Calculated properties

Sc2SbO2 (I4/mmm, No. 139) | DFT (r2SCAN) | formation energy from the elements -2.81 eV/atom